O vacancy with added H and F near the a-HfO2/a-InGa3Zn2O8 interface, 0.7 Å into the amorphous InGa3Zn2O8 from interface 1
functional: r²SCAN
remark: one site in one model; the passivant doesn't stay bonded at the defect; not checked against measurements
binding energy (positive if bound) relative to a free H atom and a free F atom (charge 0 before and after): 7.21 eV

O vacancy with added H and F near the a-Al2O3/a-InGaZnO4 interface, 6.4 Å into the amorphous InGaZnO4 from interface 1
functional: r²SCAN
remark: one site in one model; the defect moves or rebonds away from this site; a lower structure may be missing; not checked against measurements
binding energy (positive if bound) relative to a free H atom and a free F atom (charge +2 before and after): 7.02 eV
binding energy (positive if bound) relative to a free H atom and a free F atom (Fermi level at the VBM of amorphous InGaZnO4): 7.02 eV
binding energy (positive if bound) relative to a free H atom and a free F atom (Fermi level at mid-gap of amorphous InGaZnO4): 7.02 eV
binding energy (positive if bound) relative to a free H atom and a free F atom (Fermi level at the CBM of amorphous InGaZnO4): 7.02 eV

O-vacancy defect with both H and F introduced, close to the am-SiO2/am-InGaZnO4 interface in model 2, 0.5 Å into the amorphous InGaZnO4 from interface 2
functional: HISS
remark: one site in one model; the defect moves or rebonds away from this site; a lower structure may be missing; not checked against measurements
binding energy (positive if bound) relative to a free H atom and a free F atom (charge +2 before and after): 7.60 eV
binding energy (positive if bound) relative to a free H atom and a free F atom (Fermi level at the VBM of amorphous InGaZnO4): 7.60 eV
binding energy (positive if bound) relative to a free H atom and a free F atom (Fermi level at mid-gap of amorphous InGaZnO4): 7.60 eV
binding energy (positive if bound) relative to a free H atom and a free F atom (Fermi level at the CBM of amorphous InGaZnO4): 7.60 eV

O vacancy with added H and F near the a-HfO2/a-In2O3 interface, 0.6 Å into the amorphous In2O3 from interface 1
functional: r²SCAN
remark: one site in one model; a lower structure may be missing; its depth differs with its charge; not checked against measurements
binding energy (positive if bound) relative to a free H atom and a free F atom (charge +2 before and after): 8.21 eV
binding energy (positive if bound) relative to a free H atom and a free F atom (Fermi level at the VBM of amorphous In2O3): 8.21 eV
binding energy (positive if bound) relative to a free H atom and a free F atom (Fermi level at mid-gap of amorphous In2O3): 8.21 eV
binding energy (positive if bound) relative to a free H atom and a free F atom (Fermi level at the CBM of amorphous In2O3): 8.21 eV

O vacancy with added H and F near the a-Al2O3/a-InGaZn4O7 interface, 0.2 Å into the amorphous Al2O3 from interface 1
functional: HISS
remark: one site in one model; a nearby site is lower; a lower state of another sort isn't counted; not checked against measurements
binding energy (positive if bound) relative to a free H atom and a free F atom (charge +1 before and after): 6.03 eV